Simulation summary

orthorhombic PtSi [Pnma], +1% uniaxial strain along [001] by DFT-r2SCAN -> theoretical band gap 0.00 eV [expt.: unstrained PtSi (B31, Pnma): band gap = 0 eV (a metal, no gap)]
ordered PtS0.75Se1.25 [P3m1], +3% biaxial strain in the (0001) plane, other dimensions held by DFT-r2SCAN (remark: doubtful: the gap is so narrow that the bands may be crossed or inverted) -> theoretical band gap 0.07 eV
Ca1 P1 S1 Y1 [R3m] by LC-ωPBE -> theoretical band gap 5.60 eV
Cu1 Lu1 Si1 [P63mc], +2% biaxial strain in the (0001) plane by DFT (LDA) -> theoretical band gap 0.00 eV
In1 N6 Y5 [P2/m] by DFT-r2SCAN -> theoretical band gap 1.06 eV
Ag2 Ge1 Mg1 Te4 [I-42m], on the lattice of K2MgGeTe4 by DFT-PBEsol -> theoretical band gap 0.00 eV
K2 Te1 [P4/nmm] by DFT-HSE06 -> theoretical band gap 2.57 eV
ordered Ba0.2Sr0.8O [C2/m] by vdW-DF-cx -> theoretical band gap 2.91 eV
Ca1 H1 N1 [Ama2] by RS-DDH -> theoretical band gap 4.23 eV
Hf1 N3 Sc2 [P-3m1] by HISS -> theoretical band gap 0.00 eV
Fe1 V2 [Fddd] by DFT-r2SCAN -> theoretical band gap 0.00 eV
Mn1 Mo2 Re1 [F-43m] by r2SCAN+SOC (remark: not the ground state; doubtful) -> theoretical band gap 0.00 eV
B6 Nb2 W1 [R-3m], on the lattice of Mo2WB6 by DFT-PBEsol -> theoretical band gap 0.00 eV
ScGaAl [P-6m2] by DFT-r2SCAN -> theoretical band gap 0.00 eV
Bi2 Ca1 Sr1 Zn1 [Cmc21] by HISS -> theoretical band gap 0.57 eV
Ag1 Cd1 Cu1 Se2 Si1 Te2 [P1] by DFT (LDA) -> theoretical band gap 0.26 eV